Task: estimate the HSE06 on r2SCAN geometries result for an O atom (neighbours Ga at 1.88 Å (which has 4 O), In at 2.07 Å (5 O), Ga at 2.14 Å (5 O), In at 2.42 Å (4 O); 3.25 Å from the defect) at an O vacancy (charge +1; the missing O was bonded to 1 In, 1 Ga and 1 Zn; nearest metals Zn at 1.9 Å, In at 2.1 Å, Ga at 2.1 Å, Ga at 3.1 Å and Zn at 3.7 Å) in a-InGaZnO4 at a low density of 4.75 g/cm³ (remark: not checked against measurements; a learned potential made the glass; this form is never the stable one in HSE06).
Answer: isotropic component of the ¹⁷O hyperfine tensor -40.3 MHz, principal value of A(¹⁷O) with the smallest magnitude -32.7 MHz, ¹⁷O HFC tensor principal value of intermediate magnitude -32.9 MHz and ¹⁷O HFC tensor principal value of greatest magnitude -55.4 MHz